{"compound": "RbGaH₂P₂O₆", "space_group": "No. 186", "method": "r²SCAN+SOC", "magnitude of the valence-band spin splitting [meV]": 0.00, "spin splitting Δ_CB [meV]": 0.00}